DFT results

Compound & Space group & System & Method & Remark & Result \\
\hline
ScBi3S6 (001) & P21/m, No. 11 & film thickness 11.0 Å & BLYP & doubtful: it includes the strain energy of another functional's geometry & E_surf 0.1 J/m² \\
Pd3B & Pnma, No. 62 & silver-on-palladium substitution (14-fold site), 4.17% Ag-doped & DFT (r2SCAN) & - & unit cell dimension a 5.495 Å; unit-cell edge length b 7.653 Å; c lattice constant 4.863 Å; average distance from the dopant site to its 2 nearest neighbors 2.340 Å; lattice volume change on a per-atom basis 0.566 % \\
Y4PtZn2Al (11-20) & R-3m, No. 166 & film thickness 9.9 Å & DFT (PBEsol) & - & work function 3.4 eV \\
V2Al & I4/mmm, No. 139 & neutral interstitial boron atom, Al-rich limit, 27-atom supercell & DFT (r2SCAN) & - & E_form 0.8 eV \\
VCo4Ga3 & - & (100)-cut slab, ~8 Å slab cut parallel to {110} of the cubic parent structure, with Ir occupying the outermost Co sites & DFT-LDA & - & work function 4.8 eV \\
MgCd2STe2 (11-20) & P3m1, No. 156 & film thickness 6.6 Å & DFT-LDA & doubtful: it includes the strain energy of another functional's geometry & E_surf 0.4 J/m² \\
Mg2PtPd & Cmmm, No. 65 & - & TASK & - & DOS near EF (about ±0.4 eV) 0.216 states/eV per atom \\
Sc7Co2Se2 (010) & Imm2, No. 44 & film thickness 6.9 Å & MACE-MPA-0 (machine-learned potential) & - & E_surf 1.6 J/m² \\
AuCuTeSe3 & P21/m, No. 11 & - & DFT (r2SCAN) & - & unit cell dimension a 4.753 Å; unit-cell edge length b 7.524 Å; c lattice constant 8.284 Å \\
hexagonal C40 TiSi2 & - & tantalum-on-titanium substitution, 11.1% Ta-doped & DFT (PBEsol) & - & DOS near EF (about ±0.4 eV) 0.384 states/eV per atom \\
InAl3PAs3 & P3m1, No. 156 & - & SCAN+rVV10 & - & theoretical widest gap in the density of states around EF 1.363 eV; theoretical energy gap between occupied and unoccupied states 1.363 eV \\
MgSc2B6 (10-10) & P6/mmm, No. 191 & film thickness 9.3 Å & WC & - & work function 3.5 eV \\